Calculated properties

Q: What does PBEsol+DMFT give for Te substituting for As in Sr2Cr3As2O2 (C2) (1 in 8)?
A: The largest lasting moment of a d shell in the paramagnet is 3.678 μB and the largest instantaneous moment of a d shell is 3.780 μB.